First-principles data

Compound; Space group; Functional; Bulk modulus [GPa]
ZrTaAg; P4/nmm; PET-OMAD-S (machine-learned potential); 128
BaCaCu2Ag2; P-3m1; PET-OMAD-S (machine-learned potential); 46
Hf4P; Pm-3m; MACE-MPA-0 (machine-learned potential); 141
Sc2Br4ICl; Cm; rVV10; 17
Sr2Zn2GeSn; P-6m2; MACE-MPA-0 (machine-learned potential); 44
Sr2TlTaO6; Fm-3m; PET-MAD-S 1.6 (machine-learned potential); 148
Sr2CaO3; P-3m1; PBEsol; 100
HfZr3Cu2; P4mm; PBEsol; 122
SrCu3Ag2; Imm2; HSE06; 56
GaIn3Sb3As; Pmm2; PET-MAD-S 1.6 (machine-learned potential); 46
BaCaCu2P2; P-3m1; PET-MAD-S 1.6 (machine-learned potential); 68
Hf2NbCN2; Imm2; PBEsol; 281